the (100) MgHfZn surface in P4/nmm, No. 129 (thickness t = 4.8 Å) was studied in HSEsol+SOC (remark: doubtful: it includes the strain energy of another functional's geometry), where its γ_surf equals 1.51 J m-2. The (100) surface of Ca3Ir4Sn4 in I-43m (8.0 Å film) was studied in SG4 (remark: doubtful: it includes the strain energy of another functional's geometry), where its γ_surf equals 1.46 J m-2. Within r2SCAN, the (110) lithium zinc orthogermanate surface in Pmn21, No. 31 (thickness t = 8.2 Å) is found to have a γ_surf of 0.83 J m-2. the (100) CdHg4S2Se3 surface in Imm2, No. 44 (thickness t = 8.5 Å) was studied in r2SCAN+D3(BJ) (remark: doubtful: it includes the strain energy of another functional's geometry), where its γ_surf equals 0.34 J m-2. Within MS0, the (100) TaVSi surface in P4/nmm, No. 129 (thickness t = 8.8 Å) (remark: doubtful: it includes the strain energy of another functional's geometry) is found to have a γ_surf of 2.93 J m-2. Within HSE06, the (11-20) Hf2PtNiSi2 surface in R3m, No. 160 (thickness t = 8.3 Å) (remark: doubtful: it includes the strain energy of another functional's geometry) is found to have a γ_surf of 2.36 J m-2. Within HSE12s, the (100) BaAg2SiS2Te2 surface in C2, No. 5 (thickness t = 14.2 Å) (remark: doubtful: it includes the strain energy of another functional's geometry) is found to have a γ_surf of 0.16 J m-2. the (010) ordered K0.4Li0.6Br surface in C2/m, No. 12 (thickness t = 6.3 Å) was studied in HSE06, where its γ_surf equals 0.21 J m-2. Within r2SCAN, the (10-10) Ti3Co2Ga3 surface in P-62m, No. 189 (thickness t = 11.4 Å) is found to have a γ_surf of 2.45 J m-2. the (100) PuOs2Si2 surface in I4/mmm, No. 139 (thickness t = 8.2 Å) was studied in LDA, where its γ_surf equals 2.61 J m-2. Within PBEsol, the (100) WPtAu surface in P4/nmm, No. 129 (thickness t = 4.2 Å) is found to have a γ_surf of 2.43 J m-2. Within PBEsol+D3(BJ)+SOC, the (100) AuSnAs surface in C2, No. 5 (thickness t = 10.0 Å) (remark: doubtful: it includes the strain energy of another functional's geometry) is found to have a γ_surf of 0.71 J m-2. The (100) surface of ZrTi3Ge2 in I4mm (7.4 Å film) was studied in PET-MAD-S 1.6 (machine-learned potential), where its γ_surf equals 2.09 J m-2. the (100) LaPd5Al2 surface in I4/mmm, No. 139 (thickness t = 6.2 Å) was studied in PET-MAD-S 1.6 (machine-learned potential), where its γ_surf equals 1.48 J m-2. the (100) MgHg2SSe2 surface in Cmc21, No. 36 (thickness t = 12.7 Å) was studied in r2SCAN, where its γ_surf equals 0.18 J m-2. the (11-20) BaSr2Cu surface in R-3m, No. 166 (thickness t = 4.3 Å) was studied in MS1 (remark: doubtful: it includes the strain energy of another functional's geometry), where its γ_surf equals 0.45 J m-2. the (0001) Fe7Co2 surface in P-3m1, No. 164 (thickness t = 21.8 Å) was studied in HSE06 (remark: doubtful: it includes the strain energy of another functional's geometry), where its γ_surf equals 2.56 J m-2. Within HSE06, the (010) Y4AlCl5 surface in C2/m, No. 12 (thickness t = 5.6 Å) (remark: doubtful: it includes the strain energy of another functional's geometry) is found to have a γ_surf of 0.68 J m-2. the (110) PtNiSb4 surface in P2/m, No. 10 (thickness t = 12.6 Å) was studied in MACE-MPA-0 (machine-learned potential), where its γ_surf equals 0.60 J m-2. the (100) CaCo2Si2 surface in I4/mmm, No. 139 (thickness t = 11.5 Å) was studied in PET-OMat-S (machine-learned potential), where its γ_surf equals 1.71 J m-2. the (11-20) SrSnTeO6 surface in P312, No. 149 (thickness t = 10.7 Å) was studied in MACE-MPA-0+D3(BJ) (machine-learned potential), where its γ_surf equals 1.42 J m-2. Within HSE06, the (0001) Co3Ga4 surface in R-3m, No. 166 (thickness t = 12.8 Å) (remark: doubtful: it includes the strain energy of another functional's geometry) is found to have a γ_surf of 1.47 J m-2. Within r2SCAN, the (001) ordered Ba0.5Ca0.5 surface in P4/nmm, No. 129 (thickness t = 9.0 Å) is found to have a γ_surf of 0.32 J m-2. the (001) Ca2LaSbO6 surface in P21/c, No. 14 (thickness t = 8.2 Å) was studied in PBEsol+D3 (remark: doubtful: it includes the strain energy of another functional's geometry), where its γ_surf equals 1.41 J m-2. Within PBEsol, the (110) PtAg surface in P4/nmm, No. 129 (thickness t = 7.9 Å) is found to have a γ_surf of 1.66 J m-2. Within PBEsol, the (110) surface of TiVO4 in Pmma (5.3 Å film) is found to have a γ_surf of 0.97 J m-2. Within PET-OMat-S (machine-learned potential), the (110) surface of MnFe2Co in Pmm2 (10.2 Å film) is found to have a γ_surf of 2.62 J m-2. When Ta (phase not stated) is measured, the mean surface energy is 2.5 J/m² (at melting point). Within PBEsol, the (0001) surface of Ta in P63/mmc (13.7 Å film) is found to have a γ_surf of 3.66 J m-2. Within r2SCAN, the (110) Y3RhPd2InSn2 surface in Amm2, No. 38 (thickness t = 7.1 Å) is found to have a γ_surf of 1.39 J m-2. Within LDA, the (100) CaMgGe surface in P4/nmm, No. 129 (thickness t = 13.1 Å) (remark: doubtful: it includes the strain energy of another functional's geometry) is found to have a γ_surf of 0.94 J m-2. the (010) PtNi3 surface in C2/m, No. 12 (thickness t = 5.2 Å) was studied in HSE06 (remark: doubtful: it includes the strain energy of another functional's geometry), where its γ_surf equals 1.88 J m-2. Within r2SCAN, the (110) Sc3VRu4 surface in P4/mmm, No. 123 (thickness t = 10.9 Å) is found to have a γ_surf of 2.13 J m-2.